Simulation summary

1. Mn2CoPd in P4/mmm, (110) surface, 6.2 Å film: PBEsol mean nearest-neighbour distance 2.463 Å, distance between the top and bottom atomic planes of the slab 4.166 Å, minimum distance between any two atoms 2.326 Å
2. Pb2SSe in Pmmn, (100) surface, 6.5 Å film: PBE mean nearest-neighbour distance 2.916 Å, distance between the top and bottom atomic planes of the slab 4.278 Å, minimum distance between any two atoms 2.866 Å
3. Pt3SeS5, sheet: PBE mean nearest-neighbour distance 2.414 Å, separation of the outermost nuclei along the surface normal 2.591 Å, cell length a 6.236 Å, Se–neighbour distance averaged over the 3 closest atoms 2.509 Å, S–neighbour distance averaged over the 3 closest atoms 2.405 Å
4. trigonal CaTiO2Te in P3m1, #156, (11-20) slab, 7.3 Å thin film: PBE mean nearest-neighbour distance 2.106 Å, distance between the top and bottom atomic planes of the slab 6.850 Å, minimum distance between any two atoms 1.817 Å
5. Sn3GeS8 in P2/m, sheet, 1 layer: r2SCAN+D3(BJ) mean nearest-neighbour distance 2.499 Å, separation of the outermost nuclei along the surface normal 3.020 Å, cell length a 3.597 Å, b-axis length 12.46 Å
6. hexagonal CsInO2 in P6_3/mmc, #194, (11-20) slab, 8.5 Å thin film: PBEsol mean nearest-neighbour distance 2.311 Å, distance between the top and bottom atomic planes of the slab 8.437 Å, minimum distance between any two atoms 2.048 Å
7. orthorhombic ruthenium diboride, (100) slab, 4.3 Å thin film: r2SCAN mean nearest-neighbour distance 1.864 Å, distance between the top and bottom atomic planes of the slab 2.690 Å, minimum distance between any two atoms 1.711 Å
8. tetragonal ordered Zr0.5Ti0.5N in P4/mmm, #123, (110) slab, 4.4 Å thin film: PBEsol mean nearest-neighbour distance 2.107 Å, distance between the top and bottom atomic planes of the slab 2.244 Å, minimum distance between any two atoms 2.054 Å